Calculations on a nanosheet of Bi3 Se4 (R-3m) (thickness of 2 layers) with rev-vdW-DF2 yield a work function φ of 4.84 eV.

Calculations on Ag6 Ca1 La2 (P6/mmm) with DFT (r2SCAN) yield an a-axis length of 8.255 Å, a unit-cell parameter c of 3.731 Å, a crystal density of 7.279 g/cc, a mean nearest-neighbour distance of 2.933 Å and an average nearest-neighbor distance around Ag (CN = 3) of 2.752 Å.

With SevenNet-0 (machine-learned potential), we obtain for a (010)-oriented surface of N2 Ta1 Zr3 (Cmcm) (d_slab = 11.0 Å) a surface energy per unit area of 1.72 J m⁻².

Calculations on a (100)-oriented surface of Al1 Ni5 Pt6 (C2/m) (d_slab = 6.5 Å) with DFT (PBEsol) yield a surface energy per unit area of 1.96 J m⁻².

With r2SCAN+D3(BJ), we obtain for substitutional Cd on the vanadium site (Cd_V) in ordered VCl1.5Br1.5 (P-62m) (1/6 substitution) an electronic density of states near the Fermi level (within about 0.4 eV) of 0.456 states/eV per atom, a spin polarization around the Fermi energy of 99.93 %, a total magnetization of the cell of 8.999 μB and a maximum site-projected spin moment of 1.954 μB.

Calculations on substitutional Nb on the Sn site (Nb_Sn) in fluorite-type PtSn2 (1/16 substitution) with DFT (r2SCAN) yield an a-axis length of 6.458 Å, a ⟨dNN⟩ (dopant site, 4-fold coordination) of 2.679 Å and a relative change in volume per atom of -1.033 %.

Calculations on In1 Pt2 Sn3 Sr2 (Cm) with PET-MAD-S 1.6 (machine-learned potential) yield a volume of 25.1 Å3/atom.

With DFT (LDA), we obtain for a neutral Ne interstitial in BaNi3Zn2 (P6/mmm) (36-atom cell, from the pure elements) (remark: doubtful: it includes the strain energy of another functional's geometry) a defect formation enthalpy ΔHf of 1.62 eV.

With DFT (LDA), we obtain for Ba6 Cu1 Ni1 (P-31c) an electronic density of states near the Fermi level (within about 0.4 eV) of 0.968 states/eV per atom.

With DFT (PBEsol), we obtain for Zr substituting for Hf in GeHfO3 (R3m) (1 in 9) an a-axis length of 5.769 Å, a unit-cell parameter c of 7.275 Å, a ⟨dNN⟩ (dopant site, 6-fold coordination) of 2.110 Å and a relative change in volume per atom of 0.199 %.

Calculations on a (010)-oriented surface of Mo1 Ta2 Ti1 (Immm) (d_slab = 4.6 Å) with DFT (LDA) yield a work function φ of 4.75 eV.

With DFT (r2SCAN), we obtain for a neutral N vacancy (site 1 of 2) in In8N3As5 (I-4m2) (32-atom cell) an electronic density of states near the Fermi level (within about 0.4 eV) of 0.234 states/eV per atom.

With DFT (PBEsol), we obtain for a (0001)-oriented surface of Co1 Fe2 Ni2 (R-3m) (d_slab = 10.1 Å) a net spin moment of 1.58 Bohr magnetons per atom.

Calculations on a neutral Ti-on-Cu antisite defect (Ti_Cu) in Al6 Cu1 Ti1 (P4/mmm) (32-atom cell, μi = μi(pure element)) with DFT (PBEsol) yield a defect formation enthalpy ΔHf of -1.62 eV.

With hybrid DFT (HSE06), we obtain for a (11-20)-oriented surface of barium tin oxide (R-3) (d_slab = 5.7 Å) a surface energy per unit area of 0.62 J m⁻².

Calculations on ordered GeSe0.25Te0.125S0.625 (Cm) with B3PW91 (remark: doubtful) yield a calculated band gap of 1.17 eV.

Calculations on substitutional Bi on the Sb site (Bi_Sb) in O6 Sb1 Sc1 Sr2 (C2/m) (1/4 substitution) with HISS+SOC yield a calculated largest gap near EF of 5.399 eV and a calculated energy gap between occupied and unoccupied states of 5.399 eV.

Calculations on a (110)-oriented surface of Mg1 Rh1 Zn1 Zr1 (F-43m) (d_slab = 9.1 Å) with DFT (r2SCAN) yield an electronic density of states near the Fermi level (within about 0.2 eV) of 0.705 states/eV per atom.

Calculations on SrPb2Te2Se (C2) with DFT (r2SCAN) yield a mixing enthalpy with respect to Immm SrPb2Te3 and Immm SrPb2Se3 of 15.34 meV per atom.

With DFT (r2SCAN), we obtain for substitutional Hf on the Y site (Hf_Y) in Co1 Ru3 Y2 (R-3m) (25% Hf doping) an electronic density of states near the Fermi level (within about 0.4 eV) of 0.854 states/eV per atom, a spin polarization around the Fermi energy of -13.93 %, a total magnetization of the cell of 1.512 μB and a maximum site-projected spin moment of 1.563 μB.

Calculations on Y substituting for Sn in Cu3Sn (P63/mmc) (1 in 6) with DFT (r2SCAN) yield an a-axis length of 5.625 Å, a unit-cell parameter c of 4.220 Å, a ⟨dNN⟩ (dopant site, 12-fold coordination) of 2.896 Å and a relative change in volume per atom of 2.974 %.

Calculations on a (110)-oriented surface of Au1 Ga1 Zn4 (P4/mmm) (d_slab = 4.8 Å) with r2SCAN+SOC (remark: doubtful) yield a work function φ of 4.48 eV.

With DFT (PBEsol), we obtain for a (110)-oriented surface of La3 Pd1 (Cmcm) (d_slab = 11.0 Å) a surface energy per unit area of 1.05 J m⁻².

With MACE-MPA-0 (machine-learned potential), we obtain for substitutional O on the N site (O_N) in N1 Y5 (R-3m) (1/4 substitution) a substitutional energy of -2.32 eV.

Calculations on a (100)-oriented film of Ag4 In5 (≈10 Å thick, In → Au substitution at the outermost In sites) with rev-vdW-DF2 (remark: doubtful: the cells may differ in a second way, such as a distortion that only some of them made, so their differences needn't come from the stated change) yield an electronic density of states near the Fermi level (within about 0.2 eV) of 0.448 states/eV per atom.

With PBEsol+DMFT, we obtain for a (110)-oriented surface of Mn1 Ni2 Zn1 (Fm-3m) (d_slab = 8.0 Å) a highest long-lived on-site d-electron moment in the paramagnetic (PM) phase of 3.786 μB and a largest unscreened (instantaneous) d-shell local moment of 3.878 μB.

With DFT (PBEsol), we obtain for a (010)-oriented surface of ordered Ga0.6Al0.4P0.8Sb0.2 (Cm) (d_slab = 5.9 Å) a calculated smallest valence-to-conduction band gap at the same k-point of 0.518 eV.

Calculations on Co6 Ge2 Si1 (P-62m) with DFT (PBEsol) yield a calculated band gap of 0.00 eV.

With DFT (LDA), we obtain for B4 Mo1 Re1 (Cm) an electronic density of states near the Fermi level (within about 0.4 eV) of 0.252 states/eV per atom.

With r2SCAN+SOC, we obtain for a neutral missing Pt atom (v_Pt) in Pt4 Ru1 (I4/m) (30 atoms/cell) an electronic density of states near the Fermi level (within about 0.4 eV) of 1.215 states/eV per atom.

Calculations on Zn3In2Ge3N8 (Pm) with DD-r2SCANH+SOC yield a calculated largest gap near EF of 1.458 eV and a calculated energy gap between occupied and unoccupied states of 1.458 eV.

With r2SCAN+rVV10, we obtain for GaAl3N2P2 (P3m1) a volume of 15.2 Å3/atom.